compound & case & method & bond length H-Ti (at the defect) [Å] \\
\hline
w-AlN & hydrogen at an interstitial site neighboring a titanium dopant on an aluminum site (Hᵢ–Ti_Al), charge -1, Cs symmetry & HSE06 at r2SCAN's lattice & 1.730 \\